[RPA, on RPBE's structures] CuCo2PdTe6 (P-31m), (0001) surface, sites: 1: adsorption energy of CH3 in the RPA = 0.84 eV